{"formula": "diamond-cubic germanium", "case": "substitutional nitrogen, at the measured lattice, charge 0, spin 1/2, about C3v symmetry, nucleus: Ge with 4 Ge at 2.45 to 2.48 Å, 4.21 Å from the atom with the most spin, mean of 6 alike", "xc": "PBEsol on HSE06 geometries", "remark": "probably depends on the cell's size; sensitive to the k-mesh", "Voronoi spin population of the atom [electrons]": 0.014}
{"formula": "gas-phase reaction SbH2(vinyl) → SbH3 + C2H2", "xc": "r2SCAN-D4//PBE0-D3(BJ)", "remark": "not checked against measurements", "298 K reaction enthalpy [kJ mol⁻¹]": 158.2}
{"formula": "reaction Ru(CH3C(O)CHC(CH2)O)(acac)(CO)2* → Ru(acac)(CO)2* + CH3C(O)CHC(CH2)O* on Ru(0001) precovered with 15.7 Si per nm²", "case": "1.59 nm² cell, acac: acetylacetonate", "xc": "optB88-vdW//rev-vdW-DF2", "remark": "the same calculation in rev-vdW-DF2 missed its lab check on clean surfaces' barriers; the search may have missed a lower arrangement of the layer; the barrier may be far too high, as the top wasn't joined to the reactant; no saddle, as the path falls straight to the products; further bonds break past the saddle", "energy of the highest point on the proposed reaction path with respect to the isolated adsorbed products [eV]": 2.43}
{"formula": "clean monoclinic ZrO₂(-111) surface", "case": "surface Zr atom (bonded to 6 O and 2 H, and to B of the adsorbate; 1.3 Å below the adsorbate-free surface's top heavy atom) beside reacted B2H6 (rearranged), adsorbed at a surface density of 0.75 × 10¹⁴ per cm²", "xc": "r2SCAN+rVV10", "remark": "other products may be lower", "minimum bond distance r_min(Zr–O) [angstrom]": 2.09, "maximum Zr–O bond length [angstrom]": 2.24, "d(Zr–H) [angstrom]": 2.27, "Zr(surface)-B(adsorbate) bond distance [angstrom]": 2.71}